With DFT (r2SCAN), we obtain for ScRb₂Si₄O₁₀F [I4/m, #87] a bulk-to-shear modulus ratio of 1.89, a longitudinal wave speed cL of 6.65 km/s, a transverse sound velocity of 3.71 km/s, a vm of 4.13 km/s, a Debye temperature of 501 K and a minimum lattice thermal conductivity of 1.3 W/m·K. With DFT (r2SCAN), we obtain for ZrNiRuGa [F-43m] a Zr 4d projected DOS at the Fermi level (states/eV per Zr atom) of 0.49, a Ni 3d projected DOS at the Fermi level (states/eV per Ni atom) of 0.77, a Ru 4d projected DOS at the Fermi level (states/eV per Ru atom) of 0.57, a Ga 4s projected DOS at the Fermi level (states/eV per Ga atom) of 0.020 and a Ga 4p projected DOS at the Fermi level (states/eV per Ga atom) of 0.29. With r2SCAN+rVV10, we obtain for AuMgBiTe₃ [P2₁/m, #11] a bulk modulus B0 of 35 GPa. With DFT (r2SCAN), we obtain for Mo₆WNb₂ [C2/m, #12] a principal EFG component Vzz at the Nb site of 1.41 ×10²¹ V/m², a (Vxx − Vyy)/Vzz at the Nb site of 0.97, a Nb quadrupolar coupling constant CQ (absolute value) of 10.9 MHz, a highest nuclear quadrupole resonance frequency of niobium of 1.67 MHz, a principal EFG component Vzz at the W site of -5.43 ×10²¹ V/m² and a (Vxx − Vyy)/Vzz at the W site of 0.70. With DFT (r2SCAN), we obtain for Au₃BaAs [I4mm, #107] a formation energy of -0.59 eV atom⁻¹. Calculations on BiAgF₅ [C2/c, #15] with hybrid DFT (HSE06) yield a max. abs. magnetic moment per Ag atom (within atomic spheres) of 0.57 μ_B. With DFT (r2SCAN), we obtain for MgPt6Zn [P4/mmm] a ⟨q_Bader⟩(Mg) of 1.66 e, a ⟨q_Bader⟩(Pt) of -0.41 e and a ⟨q_Bader⟩(Zn) of 0.81 e. Calculations on FeMg₃₀BaO₃₂ [P4/mmm, #123] with r2SCAN+U yield a saturation magnetic polarisation Js of 0.074 T. Calculations on La6MgRu2 [C2/m] with DFT (r2SCAN) yield an Im ε_inter at ħω = 3 eV of 14 and an Im ε_inter at ħω = 5 eV of 5.9. With r2SCAN+U, we obtain for CrLi₂NaCl₆ [C2/c, #15] a hole band mass in a direction inclined at 15° to [001] of 2.3 m_e and a hole effective mass at 15 degrees from the direction perpendicular to the bc plane of 7.2 m_e. Calculations on Pb2CdPuO6 [C2/m] with r2SCAN+U yield an energy above the convex hull of 104 meV atom⁻¹ and a crystal density of 9.25 g/cm^3. Calculations on Y5AgGa2 [I4/mcm] with DFT (r2SCAN) yield a number of 4p electrons per gallium atom in filled states of 2.6 and a centroid of the occupied Ga 4p PDOS (EF = 0) of -1.79 eV.